[harmonic transition-state theory on RPBE//rev-vdW-DF2] the reaction MoO2Cl2* → MoOCl2* + O* on Mo(110) precovered with 10.7 H per nm², 1.12 nm² cell (remark: the layer rearranges into a higher form than its reference, and a lower one may exist; may be too fast, as any rise to the separated fragments isn't counted): log10 of the reactive uptake coefficient at 300 °C, excluding site blocking by the layer = 0.0
[r²SCAN on HSE06 geometries] rutile TiO2 [P4_2/mnm], H in an interstitial position complexed with H in an interstitial position, charge +1, spin 1/2, about C1 symmetry, nucleus: Ti with 6 O at 1.99 to 2.04 Å, with the most spin (remark: hardly checked against measurements for such a metal; this charge is never the stable one; the orbital term is left out, and may be large; in a test radical the isotropic part was over 25% off the all-electron value): ⁴⁷Ti anisotropic hyperfine coupling b (A∥ = a + 2b) = 8.23 MHz